Simulation summary

rhombohedral silver indium sulfide AgInS2 (R-3m) was studied in r2SCAN (remark: without LO-TO splitting), where its ω_max(Γ) equals 279 cm-1.